r²SCAN ΔSCF on r²SCAN+rVV10 geometries predicts that an O atom (in CH2O2; bonded to C, and to Si of the surface) of reacted HCOOH (turned into C2H5O2 (with CH3 from the slab, on Si)) on amorphous SiO2 with 2.1 OSiMe3 and 2.1 OH per nm² (θ = 0.69 nm⁻²) (remark: its lab check passed, but had no case like this; one small patch, and a learned potential made the glass; the surface is metastable, as it has a lower form; other products may be lower) has a binding energy Eb of the oxygen 1s level with respect to the vacuum level of the surface without adsorbates (calibrated to one measured line) of 536.65 eV, a binding energy offset of the oxygen 1s photoemission peak from the substrate's own peak of -0.94 eV, an initial-state contribution to the O 1s core-level shift relative to the substrate peak of -0.99 eV and a final-state contribution to the O 1s core-level shift relative to the substrate peak of 0.05 eV.